With DFT-r2SCAN, we obtain for rhombohedral TlSbF$_6$ (No. 148) a volume of 15.9 Å3/atom.